Computed values

| compound | symmetry | case | functional | calculated bandgap energy [eV] |
|---|---|---|---|---|
| intermetallic LaRhNiGa2 | P4/nmm, no. 129 | (100)-oriented surface, 8.5 Å film | HSE06 hybrid DFT | 0.00 |
| CsZnAs (cesium zinc arsenide) | C2/m, no. 12 | (010)-oriented surface, 4.2 Å film | TM | 0.33 |
| ordered W0.5Mo0.5Pt2 | P4/mmm, no. 123 | (110)-oriented surface, 5.8 Å film | HISS+SOC | 0.00 |
| intermetallic Nb11W | Immm, no. 71 | (001)-oriented surface, 9.8 Å film | HSE06 hybrid DFT | 0.00 |
| RbNa2Au3BiSb | R3m, no. 160 | - | r2SCAN meta-GGA | 0.41 |
| intermetallic PtZnIn | F-43m, no. 216 | (110)-oriented surface, 6.5 Å film | HSE06 hybrid DFT | 0.00 |
| Y3IrO | Cmcm | (100) surface, 7.3 Å film | r2SCAN meta-GGA | 0.00 |
| AlSiTe | C2/m, no. 12 | - | MS2 | 1.30 |
| Ca2MgPAs | Cmc21 | (110) surface, 12.2 Å film | GGA-PBEsol | 0.90 |
| MnCoTe2 (manganese cobalt telluride) | P-4m2, no. 115 | sheet, 3 layers | rVV10 | 0.00 |
| intermetallic Sr2Rh | - | (111) film, about 8 Å thick, with Ca for the outermost Sr | HSE06 hybrid DFT | 0.00 |
| Zn5SSe2Te2 | I-4m2 | (100) surface, 8.2 Å film | HSE06 hybrid DFT | 2.41 |